- VTe3 (space group P21/m, No. 11): optPBE-vdW net magnetic moment μ 0.15 μB/atom
- ScSnSbTe4 (space group Cm, No. 8): DFT-HSE06 calculated Eg 0.65 eV
- WC-type RuB: DFT-HSE06 density of states within about 0.4 eV of the Fermi energy 0.215 states/eV per atom
- Zr3PtPd2Zn3 (space group P31m, No. 157), In_Pd, 1/6 substitution: LAK (remark: doubtful: it includes the strain energy of another functional's geometry) substitution energy 0.97 eV
- Al2Se3 (space group I41md): DSH calculated Eg 4.19 eV [lab value: Al2Se3 (wurtzite, P63mc): band gap 3.1 eV (298 K)]
- IrPtTe6 (space group R-3, No. 148): OFR2 density of states within about 0.2 eV of the Fermi energy 0.403 states/eV per atom
- Fe4RhPt (space group F-43m, No. 216): HISS largest single-site spin moment (m_max) 3.187 Bohr magnetons
- Sr2Ca2MgIn3 (space group R3m, No. 160): PET-OMat-S (machine-learned potential) G_Hill 13.96 GPa, isotropic Young's modulus in the Voigt–Reuss–Hill (VRH) scheme 36.05 GPa, maximum phonon frequency at Γ (simulation cell) 171.0 1/cm, ΔH_mix relative to Sr4MgIn3 (R-3m) and Ca4MgIn3 (R-3m) 7.390 meV per atom, Poisson's ratio (Voigt–Reuss–Hill average) 0.291, longitudinal wave velocity of the polycrystalline aggregate 3.409 km s⁻¹
- AgH3NBr (space group P21/m), (010) surface, 8.9 Å film: DFT-PBEsol VBM depth below vacuum 5.21 eV
- ZrSnS4 (space group Imma, No. 74): optB88-vdW (remark: doubtful: it includes the strain energy of another functional's geometry) E_f -1.12 eV atom⁻¹
- LaY2Ni4Zn2 (space group C2/m), (010) surface, 4.1 Å film: vdW-DF3-opt1 (remark: doubtful) density of states within about 0.2 eV of the Fermi energy 0.709 states/eV per atom
- Ba2IrO4 (space group I4/mmm), In substituting for Ir, 1 in 5: DFT-HSE06 substitution energy -2.62 eV
- Fe2Co3 (space group I4/mmm, No. 139), neutral Va_Fe, 25 atoms per supercell: DFT-HSE06 density of states within about 0.4 eV of the Fermi energy 0.238 states/eV per atom, spin polarization near the Fermi level -8.94 %, total magnetic moment per cell 55.26 Bohr magnetons, largest single-site spin moment (m_max) 3.220 Bohr magnetons
- MgGaAlS3Se (space group Cm, No. 8): MACE-MPA-0 (machine-learned potential) E_f -1.00 eV atom⁻¹
- BaPd4Ge4 (space group I4/m, No. 87), (001) face, slab thickness = 4.8 Å: DFT-PBEsol specific surface energy 0.76 J m⁻²
- HfZrTiS3Se3 (space group Cm, No. 8): rev-vdW-DF2 E_f -1.45 eV atom⁻¹